When dicarbonyl(cyclopentadienyl)(ethyl)ruthenium adsorbed on hydroxylated monoclinic ZrO2(-111), with 4.5 bridging OH per nm² (1.33 nm² cell) is calculated with r2SCAN+rVV10 (remark: not checked against measurements), the molecular adsorption energy (negative if bound) is -0.96 eV.

When the Ga(Al)–H(i) complex in aluminum nitride (charge -1, atom: Ga with 4 N at 1.94 to 1.96 Å, part of the defect) is calculated with PBEsol ΔSCF on r2SCAN geometries (remark: such values missed their lab check, which had only other elements), the core-level Ga 2p binding-energy shift (relative to Ga on Al's site at charge 0) is -0.43 eV.

We ran HSE06 on r2SCAN+rVV10 geometries on wurtzite AlN alloyed with In at 33.3% of the cation sites (-2% biaxially strained (0001) film, disorder represented by a single Al32In16N48 SQS, concerted polarization flip through the flat-layered hexagonal structure) (remark: not checked against measurements) and found that its switching barrier is 643.4 meV per formula unit.

We ran transition-state theory on r2SCAN+rVV10 on the reaction CH3* + H* → CH4(g) (recombinative desorption) at the two atoms of one dimer (Si-CH3 and Ge-H) on (001)-oriented Si with an otherwise Cl-saturated 2×1 surface reconstruction (cell area 2.36 nm²) (remark: this method missed its lab check on barriers; a higher saddle may lie on the way; other bonds change too; the surface rearranged as it relaxed) and found that its log10 of the rate constant of crossing the barrier in s⁻¹ (400 °C) is -4.2, its log10 of the rate constant of crossing the barrier in s⁻¹ (600 °C) is -0.2, its log10 of the rate constant of crossing the barrier in s⁻¹ (800 °C) is 2.4 and its log10 of the rate constant of crossing the barrier in s⁻¹ (1000 °C) is 4.2.

We ran HSE06 ΔSCF on r2SCAN geometries on an O atom (neighbours Ga at 1.86 Å (which has 4 O), Zn at 2.01 Å (3 O), Zn at 2.05 Å (4 O), Zn at 2.15 Å (4 O); 2.57 Å from the defect) at an O vacancy holding one H (charge -1; as H on metal; the missing O was bonded to 1 Ga and 3 Zn; nearest metals Zn at 1.5 Å, Zn at 1.6 Å, Zn at 1.8 Å, Zn at 2.0 Å and Zn at 3.3 Å) in amorphous GaZnO_x (Ga/Zn = 1/2) (remark: not checked against measurements; a learned potential made the glass; metals trap two of the electrons, and in HSE06 such forms are almost never as stable as charge +1; without the cell's charged background, about 0.2 eV higher per unit of positive charge) and found that its core-level O 1s binding-energy shift (relative to its element's mean in the defect-free film) is 0.14 eV.

We ran PBEsol ΔSCF on r2SCAN+rVV10 geometries on a surface Hf atom (bonded to 6 O, and to O of the adsorbate; 3.3 Å below the adsorbate-free surface's top heavy atom) beside intact adsorbed EtOH on amorphous HfO2 with 6.7 OH per nm² (coverage 0.84 per nm²) (remark: its lab check passed, but had no case like this; one small patch, and a learned potential made the glass; its calibration, in a metal, may not carry over; less sure for a transition metal in a compound) and found that its core-level Hf 4f7/2 binding energy (from the vacuum level of the adsorbate-free surface, calibrated to one measured line) is 20.45 eV.

We ran HSE on the B(Mg)–B(Mg) complex in magnesium oxide (most stable geometry for each charge state) (remark: not checked against measurements) and found that its relaxation volume (charge 0) is 2.9 Å³, its slope of the formation energy with tensile biaxial strain in the (001) plane (charge 0, minimum over orientations) is -49 meV/%, its slope of the formation energy with tensile biaxial strain in the (001) plane (charge 0, maximum over orientations) is -38 meV/%, its slope of the formation energy with tensile strain under uniaxial stress along [110] (charge 0, minimum over orientations) is -120 meV/% and its slope of the formation energy with tensile strain under uniaxial stress along [110] (charge 0, maximum over orientations) is 84 meV/%.

When the reaction C2H4(g) → C2H4* (addition to dangling bonds; one C atom bonds to the bare site) at a bare C atom at a step's edge on otherwise H-covered 4H-SiC(0001) with bilayer steps (a neighbouring C bears H, 2.62 nm² cell) is calculated with r2SCAN+rVV10 (remark: this method missed its lab check on barriers), the activation barrier (from the adsorbed state) is 0.33 eV, the transition-state energy (relative to the separated reactants) is 0.08 eV, the reverse barrier is 0.61 eV and the overall barrier (largest rise from any state to a later one) is 0.33 eV.